Calculated properties

DFT-LDA predicts that SrCu2O2 [I41/amd] (compare: mixture) has a DFT-LDA atomic volume of 13.70 Å³ per atom and an energy of formation ΔEf (DFT-LDA) of -1.579 eV per atom.
DFT-LDA predicts that Ir10Au22Be15 [P2/m] (compare: mixture) has a DFT-LDA atomic volume of 13.24 Å³ per atom and an energy of formation ΔEf (DFT-LDA) of -0.317 eV per atom.